{"compound": "HfTiS6", "space_group": "Pm", "method": "HSE06 + spin-orbit coupling", "Seebeck coefficient S of the undoped material at 900 K [uV/K]": 18}
{"compound": "BiAsSe3", "space_group": "#11", "method": "r2SCAN + spin-orbit coupling", "remark": "The undoped crystal's own electrons and holes change the coefficient by 10 μV/K or more up to 10¹⁹ per cm³ at 600 K and up to 10²⁰ at 900 K, and the second set's often at heavier doping and lower temperature too. Those values hang on the gap, and on giving electrons and holes the same relaxation time. r2SCAN usually makes a gap too narrow. HSE06 gives these bands a gap of 0.67 eV", "Seebeck coefficient S of the undoped material at 900 K [uV/K]": 12}